Task: estimate the DD-PBE0 on HSE06 geometries result for Si-site vanadium paired with C-site P in 4H-SiC (4H polytype, charge +1, spin 1/2, on the quasi-cubic site of C and the quasi-cubic site of Si, about Cs symmetry, nucleus: V with 4 C at 1.89 to 2.40 Å, 1 P at 2.31 Å and 1 Si at 2.63 Å, part of the defect and with the most spin) (remark: not checked against measurements).
Answer: quadrupole coupling constant e²qQ/h for ⁵¹V 5.36 MHz

Task: estimate the DD-PBE0 on HSE06 geometries result for the vanadium interstitial paired with a substitutional Au impurity in Si (charge -1, spin 3/2, about C3v symmetry, nucleus: V with 9 Si at 2.49 to 2.72 Å and 1 Au at 2.61 Å, part of the defect and with the most spin) (remark: not checked against measurements; sensitive to the k-mesh).
Answer: quadrupole coupling constant e²qQ/h for ⁵¹V 1.17 MHz